- monoclinic ZrO2 in P2_1/c, H interstitial paired with a H interstitial (H_i–H_i), charge +1, spin 1/2, about C1 symmetry, nucleus: Zr with 7 O at 2.04 to 2.32 Å, 4.0 Å from the atom with the most spin: r2SCAN on HSE06 geometries (remark: hardly checked against measurements for such a metal; this charge is never the stable one; the orbital term is left out, and may be large; the isotropic part lacks core polarization; in a test radical the isotropic part was over 25% off the all-electron value) ⁹¹Zr dipolar hyperfine term T (A∥ = a_iso + 2T) 0.94 MHz
- hafnium zirconium oxide HfZrO4 in Pc, Al atom occupying a Zr lattice site (Al_Zr), polar orthorhombic phase, Hf and Zr in alternate (001) planes, charge +1, spin 1, about C1 symmetry, nucleus: Zr with 7 O at 2.00 to 2.51 Å, 2.51 Å from the atom with the most spin: HSE06 (remark: a lower, rearranged state exists; the isotropic part lacks core polarization) ⁹¹Zr dipolar hyperfine term T (A∥ = a_iso + 2T) -0.13 MHz